AlN5Sc3Y (space group No. 107) was studied in MACE-MPA-0 (machine-learned potential), where its atomic volume equals 11.8 Å³ per atom.